First-principles data

crystal & symmetry & case & functional & result \\
\hline
Ge2 La3 Ni3 & - & (001) slab, slab thickness of about 8 Å, surface indexed in the ordered cell & DFT (PBEsol) & theoretical electronic band gap 0.00 eV \\
CaGe2P2 & R-3m & - & r2SCAN+rVV10 & lattice parameter along the a axis 3.810 Å; cell parameter along the c axis 24.35 Å; ρ_calc 4.024 g/cm^3; mean distance to the closest neighbouring atom 2.572 Å; mean interlayer distance 8.117 Å \\